{"compound": "polar orthorhombic (Pca21) Hf0.5Zr0.5O2 with Ce on 6.25% of the cation sites", "system": "(001) film at +2% biaxial strain, one quasi-random Hf15Zr15Ce2O64 cell, uniform polarization reversal with oxygen crossing the cation planes, through Pbcm", "method": "r2SCAN+rVV10", "remark": "not checked against measurements", "polarization reversal barrier [meV per formula unit]": 152.4, "total energy change on polarization reversal with the dopant configuration frozen [meV per formula unit]": 0.1, "c-axis spontaneous polarization, half the polarization change on switching [μC/cm2]": 71.6}
{"compound": "polar orthorhombic Hf₀.₅Zr₀.₅O₂ (space group Pca2₁)", "system": "(111)-oriented film at +3% epitaxial strain, biaxial, one Hf₁₆Zr₁₆O₆₄ special quasirandom structure, uniform switching through the Pbcm phase, oxygen ions passing through the cation planes", "method": "GGA-PBEsol", "remark": "not checked against measurements", "polarization reversal barrier [meV per formula unit]": 177.2, "c-axis spontaneous polarization, half the polarization change on switching [μC/cm2]": 73.9}
{"compound": "polar orthorhombic (Pca21) HfO2 with Ga on 18.8% of the cation sites and compensating vacancies on 4.69% of the O sites", "system": "stress-free, one quasi-random Hf26Ga6O61 cell, lowest unconstrained path found for polarization reversal in 32 formula units", "method": "LDA", "remark": "not checked against measurements", "polarization reversal barrier [meV per formula unit]": 68.3}
{"compound": "wurtzite GaN with Sc on 37.5% of the cation sites", "system": "stress-free, one quasi-random Ga30Sc18N48 cell, uniform polarization reversal through the layered hexagonal structure", "method": "r2SCAN+rVV10", "remark": "not checked against measurements", "polarization reversal barrier [meV per formula unit]": 166.1, "total energy change on polarization reversal with the dopant configuration frozen [meV per formula unit]": -0.8}
{"compound": "Pca2₁ HfO₂ with La on 6.25% and Ta on 6.25% of the cation sites", "system": "no applied stress, one quasirandom Hf₂₈La₂Ta₂O₆₄ supercell, single-domain homogeneous reversal by way of the T phase (P4_2/nmc)", "method": "HSE06 on r2SCAN+rVV10 geometries", "remark": "not checked against measurements", "polarization reversal barrier [meV per formula unit]": 53.3}
{"compound": "wurtzite Ga0.75Sc0.25N with Y on 12.5% of the cation sites", "system": "stress-free, one quasi-random Ga30Sc12Y6N48 cell, lowest unconstrained path found for polarization reversal in 48 formula units", "method": "LDA", "remark": "not checked against measurements", "polarization reversal barrier [meV per formula unit]": 68.5}
{"compound": "wz-GaN with a cation-site Sc concentration of 33.3%", "system": "Ga₃₂Sc₁₆N₄₈ SQS (one configuration), (0001) film strained biaxially by 0%, homogeneous +P to -P or reverse switching through the layered hexagonal structure", "method": "GGA-PBEsol", "remark": "not checked against measurements", "polarization reversal barrier [meV per formula unit]": 300.1, "total energy change on polarization reversal with the dopant configuration frozen [meV per formula unit]": 0.5}
{"compound": "wz-GaN with a cation-site In concentration of 33.3%", "system": "Ga₃₂In₁₆N₄₈ SQS (one configuration), (0001) film strained biaxially by -1%, homogeneous +P to -P or reverse switching through the layered hexagonal structure", "method": "r²SCAN", "remark": "not checked against measurements", "polarization reversal barrier [meV per formula unit]": 552.0, "total energy change on polarization reversal with the dopant configuration frozen [meV per formula unit]": 0.2, "c-axis spontaneous polarization, half the polarization change on switching [μC/cm2]": 127.4}
{"compound": "polar Pca2₁ phase of ZrO₂ with 12.5 cat.% Al and F on 6.25% of anion sites", "system": "0 GPa, one Zr₂₈Al₄O₆₀F₄ quasirandom supercell, lowest of the unconstrained ferroelectric switching paths found, 32 formula units", "method": "r²SCAN", "remark": "not checked against measurements; the polar phase is strongly distorted; a more distorted form of the stress-free polar phase is lower", "polarization reversal barrier [meV per formula unit]": 29.2}
{"compound": "polar orthorhombic (Pca21) Hf0.5Zr0.5O2 with Ti on 6.25% of the cation sites", "system": "(001) film at +1% biaxial strain, one quasi-random Hf15Zr15Ti2O64 cell, lowest unconstrained path found for polarization reversal in 32 formula units", "method": "HSE06 on r2SCAN+rVV10 geometries", "remark": "not checked against measurements; the path passes a structure below both polar states", "polarization reversal barrier [meV per formula unit]": 10.9}
{"compound": "wurtzite Al0.67Sc0.33N with Ti on 6.25% of the cation sites and compensating vacancies on 2.08% of the cation sites", "system": "stress-free, one quasi-random Al28Sc16Ti3N48 cell, lowest unconstrained path found for polarization reversal in 48 formula units", "method": "HSE06 on r2SCAN+rVV10 geometries", "remark": "not checked against measurements", "polarization reversal barrier [meV per formula unit]": 32.6}
{"compound": "Ga-substituted polar orthorhombic Hf₀.₅Zr₀.₅O₂ with Ga on 6.25% of cation sites and 1.56% of the O sites vacant to compensate it", "system": "(001) epitaxial film, biaxial strain of -2%, alloy modelled by one Hf₁₅Zr₁₅Ga₂O₆₃ SQS, spatially uniform switching via a tetragonal structure", "method": "LDA", "remark": "not checked against measurements", "polarization reversal barrier [meV per formula unit]": 52.9, "total energy change on polarization reversal with the dopant configuration frozen [meV per formula unit]": 40.0, "c-axis spontaneous polarization, half the polarization change on switching [μC/cm2]": 53.7}
{"compound": "wz-AlN with a cation-site Sc concentration of 25%", "system": "Al₃₆Sc₁₂N₄₈ SQS (one configuration), (0001) film strained biaxially by -2%, homogeneous +P to -P or reverse switching through the layered hexagonal structure", "method": "LDA", "remark": "not checked against measurements", "polarization reversal barrier [meV per formula unit]": 394.9, "total energy change on polarization reversal with the dopant configuration frozen [meV per formula unit]": 3.6}
{"compound": "wz-AlN with a cation-site Sc concentration of 41.7%", "system": "(0001) film, equibiaxial strain -3%, one SQS realization (Al₂₈Sc₂₀N₄₈), lowest unconstrained path found for polarization switching in 48 f.u.", "method": "r2SCAN+rVV10", "remark": "not checked against measurements", "polarization reversal barrier [meV per formula unit]": 67.9}
{"compound": "polar Pca2₁ phase of HfO₂ with 6.25 cat.% Ta and N on 3.12% of anion sites", "system": "0 GPa, one Hf₃₀Ta₂O₆₂N₂ quasirandom supercell, lowest of the unconstrained ferroelectric switching paths found, 32 formula units", "method": "HSE06 on r2SCAN+rVV10 geometries", "remark": "not checked against measurements", "polarization reversal barrier [meV per formula unit]": 71.4}
{"compound": "Ge-doped polar orthorhombic ZrO₂ (Pca2₁) with Ge on 3.12% of cation sites", "system": "zero stress, single Zr₃₁GeO₆₄ SQS cell, homogeneous polarization switching with polar and spacer layers interchanged", "method": "GGA-PBEsol", "remark": "not checked against measurements", "polarization reversal barrier [meV per formula unit]": 28.3, "total energy change on polarization reversal with the dopant configuration frozen [meV per formula unit]": 0.0, "c-axis spontaneous polarization, half the polarization change on switching [μC/cm2]": 50.0}
{"compound": "Mg-substituted polar orthorhombic Hf₀.₅Zr₀.₅O₂ with Mg on 6.25% of cation sites and 3.12% of the O sites vacant to compensate it", "system": "zero stress, single Hf₁₅Zr₁₅Mg₂O₆₂ SQS cell, homogeneous polarization switching with polar and spacer layers interchanged", "method": "HSE06 on r2SCAN+rVV10 geometries", "remark": "not checked against measurements", "polarization reversal barrier [meV per formula unit]": 51.1}
{"compound": "Ge-doped wurtzite GaN with Ge on 6.25% of cation sites and charge-compensating vacancies on 2.08% of cation sites", "system": "0 GPa, one Ga₄₄Ge₃N₄₈ quasirandom supercell, lowest of the unconstrained ferroelectric switching paths found, 48 formula units", "method": "LDA", "remark": "not checked against measurements", "polarization reversal barrier [meV per formula unit]": 102.2}
{"compound": "Ni-substituted polar orthorhombic ZrO₂ with Ni on 6.25% of cation sites and 3.12% of the O sites vacant to compensate it", "system": "no applied stress, one quasirandom Zr₃₀Ni₂O₆₂ supercell, single-domain homogeneous reversal by way of the T phase (P4_2/nmc)", "method": "LDA", "remark": "not checked against measurements", "polarization reversal barrier [meV per formula unit]": 15.6, "total energy change on polarization reversal with the dopant configuration frozen [meV per formula unit]": 2.1, "c-axis spontaneous polarization, half the polarization change on switching [μC/cm2]": 46.4}
{"compound": "Ge-doped polar orthorhombic ZrO₂ (Pca2₁) with Ge on 6.25% of cation sites", "system": "ε = +1% (biaxial), (001) film, Zr₃₀Ge₂O₆₄ SQS supercell, uniform P reversal, spacer and polar layers trading places", "method": "r2SCAN+rVV10", "remark": "not checked against measurements", "polarization reversal barrier [meV per formula unit]": 12.1, "total energy change on polarization reversal with the dopant configuration frozen [meV per formula unit]": 0.0, "c-axis spontaneous polarization, half the polarization change on switching [μC/cm2]": 38.7}
{"compound": "Sb-substituted polar orthorhombic ZrO₂ with Sb on 12.5% of cation sites and 3.12% of the O sites vacant to compensate it", "system": "0 GPa, one Zr₂₈Sb₄O₆₂ quasirandom supercell, lowest of the unconstrained ferroelectric switching paths found, 32 formula units", "method": "LDA", "remark": "not checked against measurements; its saddle is one of uniform reversal", "polarization reversal barrier [meV per formula unit]": 25.1}
{"compound": "HfO₂ in the polar orthorhombic Pca2_1 structure with Sc replacing 6.25% of the cations and O vacancies on 1.56% (compensating) and 3.12% (uncompensated) of the O sites", "system": "zero external stress, single Hf₃₀Sc₂O₆₁ SQS cell, concerted ferroelectric switching by O migration across the cation layers via Pbcm", "method": "r²SCAN", "remark": "not checked against measurements", "polarization reversal barrier [meV per formula unit]": 178.6, "total energy change on polarization reversal with the dopant configuration frozen [meV per formula unit]": 16.4, "c-axis spontaneous polarization, half the polarization change on switching [μC/cm2]": 68.6}
{"compound": "orthorhombic (oIII, Pca2_1) Hf₀.₂₅Zr₀.₇₅O₂ with 3.12% of its oxygen sites left vacant without charge compensation", "system": "zero external stress, single Zr₂₄Hf₈O₆₂ SQS cell, concerted ferroelectric switching by O migration across the cation layers via Pbcm", "method": "HSE06 on r2SCAN+rVV10 geometries", "remark": "not checked against measurements", "polarization reversal barrier [meV per formula unit]": 156.9}
{"compound": "La,Sc-codoped polar orthorhombic (Pca2_1) Hf₀.₅Zr₀.₅O₂ with La on 6.25% and Sc on 6.25% of the cation sites and compensating vacancies on 3.12% of the O sites", "system": "zero external stress, single Hf₁₄Zr₁₄La₂Sc₂O₆₂ SQS cell, concerted ferroelectric switching by O migration across the cation layers via Pbcm", "method": "GGA-PBEsol", "remark": "not checked against measurements; the polar phase is strongly distorted", "polarization reversal barrier [meV per formula unit]": 154.2, "total energy change on polarization reversal with the dopant configuration frozen [meV per formula unit]": 54.2, "c-axis spontaneous polarization, half the polarization change on switching [μC/cm2]": 71.9}
{"compound": "wz-AlN with a cation-site In concentration of 8.33%", "system": "Al₄₄In₄N₄₈ SQS (one configuration), (0001) film strained biaxially by +1%, homogeneous +P to -P or reverse switching through the layered hexagonal structure", "method": "r2SCAN+rVV10", "remark": "not checked against measurements", "polarization reversal barrier [meV per formula unit]": 397.3, "total energy change on polarization reversal with the dopant configuration frozen [meV per formula unit]": 0.1, "c-axis spontaneous polarization, half the polarization change on switching [μC/cm2]": 127.9}
{"compound": "Pca2₁ HfO₂ with Al on 6.25% and Nb on 6.25% of the cation sites", "system": "0 GPa, one Hf₂₈Al₂Nb₂O₆₄ quasirandom supercell, lowest of the unconstrained ferroelectric switching paths found, 32 formula units", "method": "r2SCAN+rVV10", "remark": "not checked against measurements", "polarization reversal barrier [meV per formula unit]": 37.5}
{"compound": "wurtzite-type AlN with beryllium substituted on 4.17% and hafnium on 4.17% of the cation sites", "system": "0 GPa, one Al₄₄Be₂Hf₂N₄₈ quasirandom supercell, lowest of the unconstrained ferroelectric switching paths found, 48 formula units", "method": "GGA-PBEsol", "remark": "not checked against measurements", "polarization reversal barrier [meV per formula unit]": 81.5}
{"compound": "HfO₂:Zr in the polar orthorhombic phase at 75% cation substitution, the dopants filling adjacent (010) cation planes in turn", "system": "Pbcm-mediated uniform switching, O displaced through the metal planes, Zr₂₄Hf₈O₆₄ supercell, no external stress", "method": "GGA-PBEsol", "remark": "not checked against measurements", "polarization reversal barrier [meV per formula unit]": 143.8, "total energy change on polarization reversal with the dopant configuration frozen [meV per formula unit]": -0.1, "c-axis spontaneous polarization, half the polarization change on switching [μC/cm2]": 66.6}
{"compound": "Ce-doped polar orthorhombic HfO₂ (Pca2₁) with Ce on 6.25% of cation sites", "system": "(111) epitaxial film, biaxial strain of +1%, alloy modelled by one Hf₃₀Ce₂O₆₄ SQS, spatially uniform switching via a tetragonal structure", "method": "r2SCAN+rVV10", "remark": "not checked against measurements", "polarization reversal barrier [meV per formula unit]": 67.6, "total energy change on polarization reversal with the dopant configuration frozen [meV per formula unit]": 0.5, "c-axis spontaneous polarization, half the polarization change on switching [μC/cm2]": 49.3, "projection of the spontaneous electric polarisation onto the film normal [μC/cm2]": 28.4}
{"compound": "polar orthorhombic (Pca21) Hf0.5Zr0.5O2 with Y on 6.25% of the cation sites and F on 3.12% of the anion sites", "system": "stress-free, one quasi-random Hf15Zr15Y2O62F2 cell, lowest unconstrained path found for polarization reversal in 32 formula units", "method": "HSE06 on r2SCAN+rVV10 geometries", "remark": "not checked against measurements", "polarization reversal barrier [meV per formula unit]": 57.9}
{"compound": "Ba-substituted polar orthorhombic HfO₂ with Ba on 3.12% of cation sites and 1.56% of the O sites vacant to compensate it", "system": "(001) film, equibiaxial strain +2%, one SQS realization (Hf₃₁BaO₆₃), lowest unconstrained path found for polarization switching in 32 f.u.", "method": "HSE06 on r2SCAN+rVV10 geometries", "remark": "not checked against measurements; the path passes a structure below both polar states; its saddle is one of uniform reversal", "polarization reversal barrier [meV per formula unit]": 17.1}
{"compound": "polar orthorhombic HfO₂ (space group Pca2₁)", "system": "-3% biaxially strained (011) film, homogeneous polarization reversal along the T-phase path", "method": "HSE06 on r2SCAN+rVV10 geometries", "remark": "not checked against measurements", "polarization reversal barrier [meV per formula unit]": 57.5}